Simulation summary

NiCuAl2 (P4/mmm), neutral Al vacancy, 32-atom cell, from the pure elements / AM05 (remark: doubtful: it includes the strain energy of another functional's geometry) / defect formation energy: 2.3 eV
Hf2Ge (I4/mcm), neutral O interstitial (O_i), supercell size: 24 atoms, chemical potential limit: Hf-rich / MACE-MPA-0 (machine-learned potential) / defect formation energy: -4.4 eV
BaSrHf2O6 (Cmmm), neutral Hf vacancy, 30-atom cell, from the pure elements / BLYP (remark: doubtful: it includes the strain energy of another functional's geometry) / defect formation energy: 16.4 eV
Al4SiO8 (C2/m), neutral Al vacancy defect (VAl) (4-fold site), 26-atom supercell, referenced to the pure elements / PBE+D3(BJ) (remark: doubtful: it includes the strain energy of another functional's geometry) / defect formation energy: 11.8 eV
BaB2S4 (Cc), neutral B vacancy defect (VB) (3-fold site), 28-atom supercell, referenced to the pure elements / optB88-vdW (remark: doubtful: it includes the strain energy of another functional's geometry) / defect formation energy: 2.8 eV
TaNbW2 (P2/m), neutral Ta vacancy defect (VTa), 32-atom supercell, referenced to the pure elements / DFT-PBEsol / defect formation energy: 3.9 eV
TaNbW2Se8 (Pmm2), neutral Se vacancy defect (VSe) (site 1 of 4), 24-atom supercell, referenced to the pure elements / DFT (LDA) (remark: doubtful: it includes the strain energy of another functional's geometry) / defect formation energy: 2.6 eV
AuMnSn (F-43m), neutral Au vacancy, 24-atom cell, from the pure elements / DFT-PBEsol / defect formation energy: 1.6 eV
gamma-LiAlO2, neutral O vacancy defect (VO), 32-atom supercell, referenced to the pure elements / DFT-PBEsol / defect formation energy: 6.3 eV
GeSi15 (Amm2), neutral Si vacancy defect (VSi) (site 3 of 8), supercell size: 32 atoms, chemical potential limit: Si-rich / DFT-PBEsol / defect formation energy: 3.1 eV
9R Li (R-3m), neutral Li vacancy (site 2 of 2), 48-atom cell, from the pure elements / WC (remark: doubtful: it includes the strain energy of another functional's geometry) / defect formation energy: 0.6 eV
CdO (Fm-3m), neutral H interstitial (H_i), supercell size: 32 atoms, chemical potential limit: Cd-rich / PET-OMat-S (machine-learned potential) / defect formation energy: 0.4 eV
W3MoSe8 (P-6m2), neutral Se-on-W antisite (site 1 of 2), 36-atom cell, from the pure elements / PET-OMat-S+D3(BJ) (machine-learned potential) / defect formation energy: 4.2 eV
Cs4Au6S5 (P31m), neutral interstitial Cs (Cs_i), 30-atom supercell, referenced to the pure elements / DFT-PBE / defect formation energy: 1.0 eV
CdInGaSe4 (I-4), neutral In-on-Cd antisite, 35-atom cell, from the pure elements / DFT-PBE (remark: doubtful) / defect formation energy: 0.8 eV
In5AlN2Sb4 (Pm), neutral Sb vacancy defect (VSb) (site 1 of 4), 24-atom supercell, referenced to the pure elements / DFT-PBE / defect formation energy: 1.3 eV
HfZrC2 (R-3m), neutral Zr on the Hf site (ZrHf), 28-atom supercell, referenced to the pure elements / DFT-PBEsol / defect formation energy: 0.2 eV
Cs4HgCdTe2 (R-3m), neutral Cd on the Hg site (CdHg), -2% biaxial strain in the (0001) plane (cubic {111}), 32-atom supercell, referenced to the pure elements / rev-vdW-DF2 (remark: doubtful: it includes the strain energy of another functional's geometry) / defect formation energy: 0.5 eV
K2GeAs2 (Ibam), neutral Ge vacancy defect (VGe), 30-atom supercell, referenced to the pure elements / r²SCAN+D3(BJ) (remark: doubtful: it includes the strain energy of another functional's geometry) / defect formation energy: 3.4 eV
TiN, neutral Ti vacancy defect (VTi), supercell size: 32 atoms, chemical potential limit: Ti-rich / DFT-PBE (remark: doubtful: it includes the strain energy of another functional's geometry) / defect formation energy: 3.3 eV
Cd5Hg2SeTe6 (Imm2), neutral Cd on the Hg site (CdHg), 28-atom supercell, referenced to the pure elements / MACE-MPA-0 (machine-learned potential) / defect formation energy: -0.6 eV
Ga2AlAs2Sb (Imm2), neutral Al vacancy, 30-atom cell, from the pure elements / DFT-PBEsol / defect formation energy: 2.2 eV
CaGaGeH (P3m1), neutral H vacancy, 36-atom cell, from the pure elements / DFT-r2SCAN / defect formation energy: 0.5 eV
CuMnSb (I-4m2), neutral Sb vacancy defect (VSb), 24-atom supercell, referenced to the pure elements / DFT-PBEsol / defect formation energy: 2.9 eV